Q: What does r2SCAN+rVV10 give for GaAlSb2 (R3m)?
A: The 1D u_rms(Ga) at 298 K is 0.107 angstrom, the 1D u_rms(Al) at 298 K is 0.105 angstrom and the 1D u_rms(Sb) at 298 K is 0.098 angstrom.

Q: What does r2SCAN give for Cu2Sb-type manganese aluminum germanide?
A: The 1D u_rms(Mn) at 298 K is 0.069 angstrom, the 1D u_rms(Al) at 298 K is 0.081 angstrom and the 1D u_rms(Ge) at 298 K is 0.072 angstrom.

Q: What does r2SCAN+rVV10 give for GeSiS3 (P2_1/c)?
A: The 1D u_rms(Ge) at 298 K is 0.139 angstrom, the 1D u_rms(Si) at 298 K is 0.108 angstrom and the 1D u_rms(S) at 298 K is 0.125 angstrom.

Q: What does r2SCAN+rVV10 give for InGeTe3 (P-31m)?
A: The 1D u_rms(In) at 298 K is 0.140 angstrom, the 1D u_rms(Ge) at 298 K is 0.118 angstrom and the 1D u_rms(Te) at 298 K is 0.125 angstrom.

Q: What does r2SCAN+U give for Rb2NaVF6 (R-3m)?
A: The 1D u_rms(Rb) at 298 K is 0.119 angstrom, the 1D u_rms(Na) at 298 K is 0.102 angstrom, the 1D u_rms(V) at 298 K is 0.083 angstrom and the 1D u_rms(F) at 298 K is 0.125 angstrom.

Q: What does r2SCAN+rVV10 give for CsLiHgS2 (Cmme)?
A: The 1D u_rms(Cs) at 298 K is 0.162 angstrom, the 1D u_rms(Li) at 298 K is 0.152 angstrom, the 1D u_rms(Hg) at 298 K is 0.137 angstrom and the 1D u_rms(S) at 298 K is 0.141 angstrom.

Task: estimate the r2SCAN+U result for CuCrO2 (cuprous chromite) (P6_3/mmc).
Answer: 1D u_rms(Cu) at 298 K 0.100 angstrom, 1D u_rms(Cr) at 298 K 0.059 angstrom and 1D u_rms(O) at 298 K 0.068 angstrom

Task: estimate the r2SCAN+U result for Ca3CoIrO6 (C2/c).
Answer: 1D u_rms(Ca) at 298 K 0.081 angstrom, 1D u_rms(Co) at 298 K 0.097 angstrom, 1D u_rms(Ir) at 298 K 0.058 angstrom and 1D u_rms(O) at 298 K 0.094 angstrom

Q: What does r2SCAN give for Hf2Al (I4/mcm)?
A: The 1D u_rms(Hf) at 298 K is 0.075 angstrom and the 1D u_rms(Al) at 298 K is 0.075 angstrom.

Q: What does r2SCAN+rVV10 give for ordered Mg0.5Zn0.5Te (I-42d)?
A: The 1D u_rms(Mg) at 298 K is 0.133 angstrom, the 1D u_rms(Zn) at 298 K is 0.132 angstrom and the 1D u_rms(Te) at 298 K is 0.117 angstrom.

Task: estimate the r2SCAN result for La2GeO4(CO3) (P-1).
Answer: 1D u_rms(La) at 298 K 0.078 angstrom, 1D u_rms(Ge) at 298 K 0.068 angstrom, 1D u_rms(C) at 298 K 0.082 angstrom and 1D u_rms(O) at 298 K 0.099 angstrom

Task: estimate the r2SCAN result for Cu7Ge (Fm-3m).
Answer: 1D u_rms(Cu) at 298 K 0.086 angstrom and 1D u_rms(Ge) at 298 K 0.083 angstrom

Task: estimate the r2SCAN+U result for Ba3Fe2PtO9 (P6_3mc).
Answer: 1D u_rms(Ba) at 298 K 0.077 angstrom, 1D u_rms(Fe) at 298 K 0.064 angstrom, 1D u_rms(Pt) at 298 K 0.054 angstrom and 1D u_rms(O) at 298 K 0.089 angstrom

Task: estimate the r2SCAN+rVV10 result for Ca4P2Te (Fd-3m).
Answer: 1D u_rms(Ca) at 298 K 0.128 angstrom, 1D u_rms(P) at 298 K 0.123 angstrom and 1D u_rms(Te) at 298 K 0.136 angstrom

Task: estimate the r2SCAN result for Na2Pr4O2Cl9 (P2_1/m).
Answer: 1D u_rms(Na) at 298 K 0.168 angstrom, 1D u_rms(Pr) at 298 K 0.103 angstrom, 1D u_rms(O) at 298 K 0.098 angstrom and 1D u_rms(Cl) at 298 K 0.143 angstrom

Task: estimate the r2SCAN result for ThCN (C2/m).
Answer: 1D u_rms(Th) at 298 K 0.065 angstrom, 1D u_rms(C) at 298 K 0.109 angstrom and 1D u_rms(N) at 298 K 0.080 angstrom